Calculated properties

With DFT-HSE06, we obtain for PuSr₂RbO₅ in Immm a calculated energy band gap of 2.86 eV. Calculations on CmP3O9 in C2221 with DFT-HSE06 yield a calculated energy band gap of 7.23 eV. With DFT-HSE06, we obtain for Hg₂CuBSe₄ in I4̄ a calculated energy band gap of 0.71 eV. Calculations on RbO₃ in P2₁ with DFT-HSE06 yield a calculated energy band gap of 3.22 eV. With DFT-r2SCAN, we obtain for Bi₂AgRh₂Mg₅ in P4/mbm a calculated energy band gap of 0.00 eV. With DFT-HSE06, we obtain for CoYF₅ in C2/c a calculated energy band gap of 5.13 eV. With DFT-HSE06, we obtain for enargite-type Cu₃SbS₄ a calculated energy band gap of 0.48 eV. In experiments on Cu3SbS4 (famatinite, I-42m), the band gap is 0.74 eV (298 K). Calculations on Al₆MgO₁₀ in Cm with DFT-HSE06 yield a calculated energy band gap of 5.53 eV.